Formula  Case  Functional  Remark  net Rh growth per cycle at 100 °C [atoms/nm²]
thermal ALD of Rh on Rh(111) from Rh(acac)(CO)2, then chd  doses: 10 Pa for 2 s then 100 Pa for 10 s, with 5 s purges, acac: acetylacetonate, chd: 1,3-cyclohexadiene  a mean-field microkinetic model on rev-vdW-DF2 (worse than guessing on published processes)  this model missed its lab check; the model has no sink for the precursor's carbon, so any that stays limits growth; no growth of Rh, with solid C favoured; that may be false, as this functional puts deposition too far uphill; not yet steady  0.043